Simulation summary

We ran r2SCAN ΔSCF on the oxygen vacancy adjacent to gallium-site lithium in beta-Ga₂O₃ in #12 (charge 0, on the O site with 3 Ga at 1.84 to 1.94 Å and the Ga site with 4 O at 1.84 to 1.87 Å, atom: O with 2 Ga at 1.78 to 1.85 Å and 1 Li at 1.79 Å, 1.8 Å from the defect) (remark: such values missed their lab check) and found that its O 1s core-level shift relative to the same site in the perfect crystal is -1.30 eV, its O 1s core-level binding energy shift relative to the average over O sites in the perfect crystal is -1.18 eV, its O 1s initial-state CLS vs. the equivalent site in defect-free bulk is -1.37 eV and its final-state contribution to the O 1s core-level shift relative to the same site in the perfect crystal is 0.07 eV.